{"compound": "Zn₂AlO₂(BO₃)", "space_group": "Pbam, no. 55", "method": "DFT (r2SCAN)", "theoretical least direct gap [eV]": 3.85}
{"compound": "Mn₃Si₂O(PO₄)₆", "space_group": "P3̄1c, no. 163", "method": "r²SCAN+U", "formation energy [eV per atom]": -2.39}
{"compound": "La3SbS6", "space_group": "P63", "system": "start: r²SCAN", "method": "GW (G0W0@r²SCAN)", "theoretical band gap [eV]": 2.91}
{"compound": "NbPd₃", "space_group": "Pmmn, no. 59", "system": "(001)-oriented surface", "method": "DFT (r2SCAN)", "work function [eV]": 4.78}